{"formula": "β-N4Si3", "case": "V(Si)–V(N) pair, charge 0, spin 1/2, on the N site with 3 Si at a mean 1.73 Å, about Cs symmetry, nucleus: N with 2 Si at 1.71 Å, with the most spin", "xc": "HSE06", "isotropic ¹⁴N hyperfine coupling a [MHz]": 39.3, "axial ¹⁴N hyperfine coupling b (A∥ = a + 2b) [MHz]": 35.9, "quadrupole coupling eQVzz/h of ¹⁴N [MHz]": 4.42, "field-gradient asymmetry η": 0.56, "net spin on the atom (in its Voronoi cell) [electrons]": 0.758, "net s spin on the atom (in its PAW sphere) [electrons]": 0.023}
{"formula": "wurtzite GaN", "sg": "P63mc", "case": "Ge on Ga's site next to a vacancy of Ga, charge 0, spin 1, about C1 symmetry, nucleus: N with 3 Ga at 1.92 to 1.93 Å, with the most spin", "xc": "r²SCAN on HSE06 geometries", "remark": "in a test radical the isotropic part was over 25% off the all-electron value", "isotropic ¹⁴N hyperfine coupling a [MHz]": 29.6, "axial ¹⁴N hyperfine coupling b (A∥ = a + 2b) [MHz]": 18.3}